Relaxed structures from a DFT study of the reaction AlH3(N(CH3)3)* → AlH3* + N(CH3)3* on Mo(110) precovered with 3.6 N(CH3)2 per nm²

They can include metastable forms and reference structures, such as a clean host or a free molecule. Learned potentials proposed many of the starting structures, and made any amorphous part.

A slab (C8H24Mo64N4), relaxed in rev-vdW-DF2 with the first 32 atoms held:
100
Lattice="10.9074 0 0 -3.6358 10.2836 0 0 0 30" pbc="T T F"
Mo 0 0 6
Mo 2.727 0 6
Mo 5.454 0 6
Mo 8.181 0 6
Mo -0.909 2.571 6
Mo 1.818 2.571 6
Mo 4.545 2.571 6
Mo 7.272 2.571 6
Mo -1.818 5.142 6
Mo 0.909 5.142 6
Mo 3.636 5.142 6
Mo 6.363 5.142 6
Mo -2.727 7.713 6
Mo 0 7.713 6
Mo 2.727 7.713 6
Mo 5.454 7.713 6
Mo 0.909 1.285 8.226
Mo 3.636 1.285 8.226
Mo 6.363 1.285 8.226
Mo 9.089 1.285 8.226
Mo 0 3.856 8.226
Mo 2.727 3.856 8.226
Mo 5.454 3.856 8.226
Mo 8.181 3.856 8.226
Mo -0.909 6.427 8.226
Mo 1.818 6.427 8.226
Mo 4.545 6.427 8.226
Mo 7.272 6.427 8.226
Mo -1.818 8.998 8.226
Mo 0.909 8.998 8.226
Mo 3.636 8.998 8.226
Mo 6.363 8.998 8.226
Mo -2.713 7.709 10.448
Mo 2.754 7.702 10.445
Mo 5.47 7.719 10.43
Mo -0.92 10.278 10.449
Mo 0.001 0.003 10.462
Mo 5.441 0.015 10.476
Mo 8.171 0.023 10.466
Mo 1.828 2.564 10.451
Mo 4.545 2.562 10.457
Mo 7.264 2.583 10.47
Mo 9.986 2.568 10.458
Mo -1.815 5.148 10.456
Mo 0.891 5.15 10.479
Mo 6.36 5.14 10.477
Mo 3.626 5.157 10.495
Mo 0.028 7.681 10.484
Mo 2.795 3.81 12.548
Mo 0.918 8.96 12.548
Mo 3.673 8.987 12.55
Mo 0.938 1.256 12.592
Mo 9.029 1.284 12.597
Mo -0.018 3.823 12.554
Mo 7.266 6.481 12.559
Mo -1.82 9.012 12.585
Mo 6.378 9.012 12.575
Mo 6.296 1.231 12.685
Mo 3.606 1.315 12.687
Mo 8.187 3.823 12.658
Mo 5.535 3.919 12.689
Mo -0.911 6.438 12.674
Mo 4.506 6.406 12.665
Mo 1.782 6.486 12.891
N 4.843 1.126 14.464
N 7.023 4.101 14.471
N 0.201 6.112 14.508
N 3.347 6.543 14.505
H 0.596 3.966 14.578
H 6.695 6.254 14.585
H 1.423 9.271 14.638
H 3.631 8.681 14.752
H 4.728 3.17 15.043
H 2.991 4.49 14.951
H 7.217 2.065 15.096
H -0.324 8.079 15.104
C 0.147 4.807 15.177
C 7.075 5.381 15.184
C 1.2 10.177 15.249
C 3.593 7.731 15.332
C 4.486 2.176 15.438
C 3.334 5.416 15.444
C 7.393 3.081 15.479
H -0.882 4.545 15.474
H 8.086 5.611 15.564
C -0.122 7.101 15.553
H 3.404 2.143 15.672
H 8.463 3.156 15.747
H 0.23 10.034 15.761
H 4.337 5.221 15.868
H 4.566 7.652 15.854
H 2.002 10.193 16.016
H 0.769 4.792 16.092
H 6.385 5.38 16.055
H -1.029 6.797 16.111
H 2.8 7.867 16.093
H 2.655 5.628 16.293
H 0.703 7.192 16.288
H 5.035 2.026 16.387
H 6.811 3.229 16.408
